{"formula": "Zr0.72La0.28O1.86 glass", "xc": "r2SCAN with HSE06's shift", "remark": "a learned potential made the glass", "calculated Tauc gap energy E_T [eV]": 5.11, "n(633 nm)": 2.142}
{"formula": "Si0.76Y0.13Sr0.11Ox glass", "xc": "r2SCAN+rVV10", "remark": "a learned potential made the glass", "mass density (ρ) [g/cm³]": 2.932, "modulus of elasticity [GPa]": 69.3, "average cation coordination number": 4.56, "average bond distance [Å]": 1.897, "formation energy E_f [eV/atom]": -3.13}
{"formula": "Al0.59Si0.16Ba0.14Sc0.11O1.51 glass", "xc": "r2SCAN with HSE06's shift", "remark": "a learned potential made the glass", "calculated Tauc gap energy E_T [eV]": 5.95, "n(633 nm)": 1.694}
{"formula": "Si0.38Ca0.34Al0.28O1.52 glass", "xc": "r²SCAN", "remark": "a learned potential made the glass", "static relative permittivity": 8.48}